Simulation summary

Task: estimate the optB88-vdW result for C6GeSi5 (P3m1) (remark: doubtful: it includes the strain energy of another functional's geometry).
Answer: E_f -0.22 eV per atom